compound & space group & case & functional & remark & result \\
\hline
MoO(a) → Mo(a) + O(a) step on a hexagonal MoSi₂(10-11) slab terminated by Si & - & - & harmonic transition-state theory on optB88-vdW//rev-vdW-DF2 & the same calculation in rev-vdW-DF2 missed its lab check on barriers; the saddle has no imaginary mode on a rigid slab; the barrier may be far too high, as the path may not begin at the reactant's lowest pose & log10 of the forward rate constant in s⁻¹ (200 °C) 2.9; log10 of the forward rate constant in s⁻¹ (300 °C) 4.6; log10 of the forward rate constant in s⁻¹ (400 °C) 5.8; log10 of the backward rate constant in s⁻¹ (300 °C, per site at unit coverages) 8.6 \\
a-HfO₂ (6.7 OH/nm²) & - & reaction O-H* + Hf(NMe2)4 → O-Hf(NMe2)3* + HNMe2 (Hf(NMe2)4 = tetrakis(dimethylamido)hafnium) at a full inhibitor layer of trimethoxy(propyl)silane (bound by Si(nPr)(OMe)3 + H* → SiC5H13O2* + CH4O; 2.5 per nm²), 1.19 nm² surface unit cell & rev-vdW-DF2//r2SCAN+rVV10 & not checked against measurements; one patch of a glass that a learned potential made & reaction energy (from the separated reactants to the adsorbed products) 1.02 eV; reaction energy (from the separated reactants to the separated products) 0.70 eV \\
α-quartz SiO2 & P3221 & N on O's site next to interstitial F, charge -1, spin 1/2, about C1 symmetry, nucleus: N with 2 Si at 1.69 to 1.73 Å, part of the defect and with the most spin & DFT-HSE06 & - & net p spin on the atom (in its PAW sphere) 0.548 electrons \\
c-boron nitride & - & nitrogen monovacancy (V_N), +1 charge state, excluding phonon scattering by free carriers & HSE06 (partly with r2SCAN force constants) + T-matrix and Boltzmann transport & the same calculation in r2SCAN missed its lab check on dopants that give free carriers; the defect's scattering is probably a little low; from a small supercell, whose images affect the defect strongly; a lower structure may have been missed; this charge state may not be the stable one & threshold defect concentration (lowering the lattice thermal conductivity at 300 K by 10%) 5.6e+18 cm⁻³; threshold defect concentration (lowering the lattice thermal conductivity at 300 K by 50%) 8.9e+19 cm⁻³ \\
HMe-amd adsorbed on Cu(111) & - & HMe-amd: N,N'-dimethylacetamidine & optB88-vdW//rev-vdW-DF2 & the same calculation in rev-vdW-DF2 missed its lab check on binding energies & harmonic free energy of adsorption at 10 Pa (200 °C) 0.24 eV; harmonic free energy of adsorption at 10 Pa (300 °C) 0.50 eV; harmonic free energy of adsorption at 10 Pa (400 °C) 0.77 eV \\
decomposition of surface-bound SiClCH₂CHCH₂ to surface-bound CH₂CHCH₂ and SiCl on silicon-terminated NiSi₂(111) & - & - & rev-vdW-DF2 & not checked against measurements & reaction energy (each species adsorbed separately) 0.46 eV \\
amorphous In-Ga-Zn-O (In:Ga:Zn = 10:1:1) & - & In atom (bonded to 6 O at 2.08 to 2.34 Å), pristine structure from quench run 3 & HSE06 on r2SCAN geometries & such values missed their lab check, which had only other elements; a learned potential made the glass & quadrupole coupling C_Q of ¹¹⁵In 312 MHz \\
TaN(100) (cubic, clean, distorted) & - & Hf atom (bonded to 4 Cl, and to N of the surface) of intact adsorbed HfCl4, adsorption density 0.65 nm⁻² & RPBE ΔSCF on r2SCAN+rVV10 geometries & not checked against measurements; the thin slab distorts; the surface is metastable, as it has a lower form; the slab is probably too thin, so it may be 0.4 eV off; less sure for a transition metal in a compound & core-level Hf 4f7/2 binding-energy shift (relative to Hf bonded to 4 Cl in gaseous HfCl4, after adding the adsorbate-free surface's work function) -5.22 eV \\
In interstitial in a-Ti₄₂C₁₇N₄₁ & - & atom relaxed after insertion at the largest voids, unweighted mean over sites & RPBE on r2SCAN geometries & not checked against measurements; a learned potential made the glass & solution energy (against bulk In) 1.67 eV \\
Ru(dmbd)(CO)3 adsorbed on Ru(0001) & - & dmbd: 2,3-dimethylbutadiene & rev-vdW-DF2 & a ligand is bound by another atom than usual; some starts fell apart, so it may be short-lived & longest C-O bond length within the adsorbate 1.25 Å \\
methylated silica glass (SiCOH) with three Si atoms for every two methyl groups (simulation cell Si₂₇C₁₈O₄₅H₅₄) & - & reaction Si-CH3 + HBr → Si-Br + CH4 of one molecule with one Si-CH3 bond, for the bond with the lowest-energy transition state found & rev-vdW-DF2 on r2SCAN+rVV10 geometries & barely checked against measurements; the glass is a bond-switching model; probably about 0.2 eV too low, to judge by coupled cluster on molecules & activation barrier (from the molecule's lowest state beside the bond) 1.51 eV \\
ZB gallium arsenide & - & Se_As center, 1E20 defects/cc, defect charge +1, free-carrier scattering off & r2SCAN + T-matrix and Boltzmann transport & this method missed its lab check on dopants that give free carriers; the defect's scattering is probably a little low & lattice thermal conductivity at 200 K 59.3 W/(m K); lattice thermal conductivity at 400 K 28.0 W/(m K); lattice thermal conductivity at 600 K 17.9 W/(m K) \\
rock salt ZnO with Ca on 8.33% of the cation sites & - & stress-free, one quasi-random Zn44Ca4O48 cell & r2SCAN+rVV10 & - & volume per cation site 19.86 Å³ \\
polar orthorhombic (Pca21) Hf0.5Zr0.5O2 with Y on 6.25% of the cation sites and compensating vacancies on 1.56% of the O sites & - & (001) film at -2% biaxial strain, one quasi-random Hf15Zr15Y2O63 cell, single domain, axis 1 the long one and 3 along the polarization as counted from fluorite & r2SCAN+rVV10 & not checked against measurements & elastic constant C11 437 GPa; elastic constant C22 392 GPa; elastic constant C33 412 GPa; elastic constant C23 146 GPa; elastic constant C13 142 GPa; elastic constant C12 198 GPa \\
C₂H₂* → 2 CH* on the Si-terminated PtSi(011) surface (b < a < c) & - & - & harmonic transition-state theory on RPBE//rev-vdW-DF2 & the surface itself rearranges & log10 of the forward rate constant in s⁻¹ (200 °C) -18.4; log10 of the forward rate constant in s⁻¹ (300 °C) -13.0; log10 of the forward rate constant in s⁻¹ (400 °C) -9.2; log10 of the backward rate constant in s⁻¹ (300 °C, per site at unit coverages) 5.0; log10 of the reaction probability per collision from the gas (300 °C) -14.0 \\
AlHCl₂(a) → AlCl₂(a) + H(a) on NiAl(110)-Al/Ni & - & - & harmonic transition-state theory on rev-vdW-DF2 & this method missed its lab check on barriers & log10 of the forward rate constant in s⁻¹ (200 °C) 12.9; log10 of the forward rate constant in s⁻¹ (300 °C) 13.0; log10 of the forward rate constant in s⁻¹ (400 °C) 13.1; log10 of the backward rate constant in s⁻¹ (300 °C, per site at unit coverages) 11.6; log10 of the reaction probability per collision from the gas (300 °C) 0.0 \\